Calculated properties

h-BN (P63/mmc), O on N's site next to a vacancy of B, at the measured lattice, charge 0, spin 1, about C2v symmetry, nucleus: O with 2 B at 1.38 Å, part of the defect, 2.76 Å from the atom with the most spin
functional: HSE
¹⁷O A-tensor eigenvalue of smallest magnitude: -15.1 MHz
¹⁷O principal hyperfine coupling constant (middle by magnitude): -15.3 MHz
¹⁷O principal hyperfine coupling constant (largest in magnitude): -25.2 MHz
A_iso^core(¹⁷O): 2.41 MHz

α-calcium difluoride, nearest-neighbor Na_Ca–V_F pair, in its lowest form at each charge
functional: r²SCAN
remark: one charge would lose its carrier to a band; not checked against measurements
trap level Et − Ev (+1/0): -0.22 eV
pressure coefficient of the (+1/0) transition level relative to the valence band maximum: -8 meV/GPa
pressure coefficient of the energy separation from the (+1/0) level up to the CBM: 75 meV/GPa

aqueous cleavage of the Al-O bond of Al(OH)2(H2O)-OSi(OH)3 (a cluster model of a silicate of Al) by water (helped by NH3), 3 further explicit waters, etchant at 1 mol/L, hydrolysis
functional: LC-ωPBE-D3(BJ)/SMD//B3LYP-D4
remark: this method missed its lab check; the change with temperature is unreliable; the metal has fewer neighbors than in many solids, so may react far more easily than its film; the metal may hold too few waters; ωB97M-V's barriers on metals are below measured ones; forms with a further bridge, which can be much lower, were left out
common logarithm of the transition-state theory (TST) rate per bond per second in 1 molar etchant at 80 °C: 2.4

cassiterite (stannic oxide), Co_Sn defect, in its lowest form at each charge
functional: r²SCAN
remark: the supercell may bias an open shell's anisotropy; not checked against measurements
change in formation energy per unit tensile biaxial strain in the (001) plane for charge state -1 with the Fermi level at the valence band maximum: 47 meV/%
strain derivative of the defect formation energy under uniaxial tension along [100], charge state -1, Fermi level at the VBM: 9 meV/%

(Sr, Sn) co-doped layered hexagonal GaN with 16.7% Sr and 16.7% Sn on the cation sites, layers held flat, stress-free, one quasi-random Ga32Sr8Sn8N48 cell
functional: r2SCAN+rVV10
effective coordination number (ECN) of Ga: 3.6
average bond distance of Ga to its bonded neighbors: 1.964 Å
effective coordination number (ECN) of Sr: 4.7
average bond distance of Sr to its bonded neighbors: 2.430 Å
effective coordination number (ECN) of Sn: 4.4
average bond distance of Sn to its bonded neighbors: 2.116 Å

gaseous SbMe2(NEt2), name: (diethylamido)dimethylantimony
functional: binary-encounter-Bethe (BEB) theory on G0W0 levels//ωB97X-D3(BJ)
remark: not checked against measurements
Maxwellian-averaged ionization rate coefficient at an electron temperature of 2 eV: 1e-15 m³/s
Maxwellian-averaged ionization rate coefficient at an electron temperature of 3 eV: 6.9e-15 m³/s
Maxwellian-averaged ionization rate coefficient at an electron temperature of 5 eV: 4e-14 m³/s
Maxwellian-averaged ionization rate coefficient at an electron temperature of 10 eV: 1.9e-13 m³/s

initially bare diamond(100), with symmetric dimers (2×1), after adsorbing 4.0 HCl per nm², 1.01 nm² cell
functional: r2SCAN+rVV10
remark: r2SCAN+rVV10's magnetism here may be an artefact
back-bond scission count per cell: 0

copper dialuminide (CuAl₂) (I4/mcm, tetragonal), Ge randomly substituted for Al, 2.9 per 100 lattice sites, or 4% of the Al sites
functional: GGA-PBEsol
minimum Ge–Ge nearest-neighbor distance: 3.27 Å
closest Ge···Cu contact: 2.54 Å
closest Ge···Al contact: 2.59 Å
minimum Cu–Cu nearest-neighbor distance: 2.40 Å
closest Cu···Al contact: 2.51 Å
minimum Al–Al nearest-neighbor distance: 2.68 Å

Si(100)-(2×1), with one H on each dimer atom, band of the Si-H stretch of SiH bonded to three Si (the higher in wavenumber of 2 such; 2 modes per cell) at the reacting site after the step Si-H* + Mo(NtBu)2(NMe2)2 → Si-Mo(NtBu)2(NMe2)* + HNMe2, 1.2 nm² cell
functional: GGA-PBEsol
remark: not checked against measurements; the product may have lower forms
integrated IR absorption intensity per cell, polarised along the surface normal: 12 km/mol

F-terminated α-Al₂O₃(0001) (10.2 F/nm²), reaction Al(NMe2)2* + F* + Ga(NMe2)3(g) → Al(NMe2)3* + GaF(NMe2)2(g) at a top Al atom (originally bonded to 3 F and 3 O), in a rebuilt form of the surface, 1.37 nm² cell
functional: rev-vdW-DF2//r2SCAN+rVV10
remark: not checked against measurements; a state may be metastable; the surface has many rebuilt forms, and lower ones may exist
ΔE_rxn for the ligand-uptake step: 0.89 eV

wolfram (W) (Im-3m, cubic), vacancy-assisted Be migration, on W's site, paired with a vacancy of W
functional: optB86b-vdW on r2SCAN geometries
remark: the same calculation in r2SCAN missed its lab check on differences between solutes
activation energy of diffusion with equilibrium vacancies: 4.97 eV
activation energy for diffusion with a frozen-in vacancy concentration: 1.70 eV

Cu(100) (clean surface), ordered monolayer of the alkyne C8H6 (R-C≡CH → RCC* + ½ H2, R = phenyl)
functional: r2SCAN+rVV10 on rev-vdW-DF2 geometries
remark: not checked against measurements; a small difference, which magnifies errors
reaction energy per additional molecule as coverage goes from 3.94 to 4.51 nm⁻² (negative if favourable): -1.7 eV
reaction energy per additional molecule as coverage goes from 4.51 to 5.26 nm⁻² (negative if favourable): -0.5 eV

Rh(hfac)(CO)₂ adsorbed on Rh(100), hfac: hexafluoroacetylacetonate
functional: rev-vdW-DF2
remark: this method missed its lab check
adsorption energy E_ads (negative = bound): -4.26 eV
formation energy (reference states: Rh(s), CH₄(g), H₂O(g), HF(g), H₂(g)): 9.83 eV

a-In–Ga–Zn–O with cation ratio In:Ga:Zn = 4:1:1, O atom (bonded to 3 In at 2.08 to 2.13 Å), defect-free, quenched sample 6
functional: r2SCAN with semicore states
remark: such values missed their lab check; a learned potential made the glass
¹⁷O quadrupole coupling C_Q (eQV_zz/h): 4.78 MHz

wet-etch step in which aqueous F⁻ breaks the Zr-O bond of the ZrO₂ cluster model Zr(OH)₃-OZr(OH)₃, 1 further explicit water, etchant at 1 mol/L, a path on which the metal first binds the new group
functional: ωB97M-V/SMD//B3LYP-D4
remark: this method missed its lab check; includes the metal's uptake of water; the metal may hold too few waters; with so few waters the separated reactants lie too high, so the etchant seems too reactive; forms with a further bridge, which can be much lower, were left out
relative Gibbs energy of the pre-reactive complex (25 °C, separated reactants as zero): -31.6 kJ mol⁻¹
Gibbs energy of activation Δ‡G for TS1 measured from the isolated reactants (formation of the Zr-F bond, 25 °C): -20.5 kJ mol⁻¹
Gibbs free energy of the first intermediate (bond intact, new non-water ligand on the metal) relative to the separated reactants at 25 °C: -93.1 kJ mol⁻¹
Gibbs energy ΔG of transition state 2 (transfer of hydrogen) relative to the infinitely separated reactants at 25 °C: -32.9 kJ mol⁻¹
free energy of intermediate 2, with the bond unbroken and a new non-aqua ligand on the metal centre, relative to the isolated reactants at 25 °C: -88.4 kJ mol⁻¹
G_rel of the 3rd TS (Zr-O bond-breaking step, T = 25 °C, zero at isolated reactants): -31.8 kJ mol⁻¹

CH₃CCHC(CH₂)O adsorbed on Al/Cu-terminated η2-CuAl(001) (axes b < c < a)
functional: rev-vdW-DF2
total net Bader charge summed over the adsorbate atoms: -1.67 e
ΔΦ (after minus before adsorption) at one adsorbate per 1.23 nm²: -0.15 eV
highest adsorbate normal-mode frequency (harmonic approximation): 3078 cm⁻¹